Computed values

Formula; System; Functional; Remark; Result
GeO2 on (001)-oriented Ge; "Ge atom (bonded to 2 O at 1.76 to 1.98 Å and 2 Ge at 2.42 to 2.45 Å; 2.4 Å from the defect's centre; 1.0 Å into the Ge from the interface) at interstitial H (charge +1; 1.0 Å into the amorphous GeO2 from the interface) in a stack"; HSE06 ΔSCF; "atoms' shifts narrowly missed their lab check; one small model of the interface"; ΔEB(Ge 2p) relative to the same atom in the defect-free system 0.70 eV
Ge; P_Ge–Sb_Ge pair, at the measured lattice, charge 0, atom: Ge with 1 P at 2.34 Å and 3 Ge at 2.45 to 2.46 Å, 2.3 Å from the defect; HSE06 ΔSCF on r2SCAN geometries; "such values missed their lab check; one k-point can split like atoms by about 0.3 eV"; Ge 2p core-electron binding energy shift (ΔCEBE) relative to the pristine lattice 0.12 eV